Simulation summary

transition-state theory on HSE06-D3(BJ)//r2SCAN+rVV10 predicts that MoCl5 adsorbed on a full inhibitor layer of pinacolborane (bound by HBpin + H* → BC6H12O2* + H2; 2.8 per nm²), less one molecule per cell, on non-crystalline SiO$_2$ with 4.1 surface OH groups per square nanometer (10 Pa gas pressure, 1.45 nm² cell) (remark: not checked against measurements; one patch of a glass that a learned potential made; the slab has a lower form; with estimated vibrations) has a log10 of the equilibrium fractional coverage by the intact molecule at 400 °C, ignoring reactions of -6.9.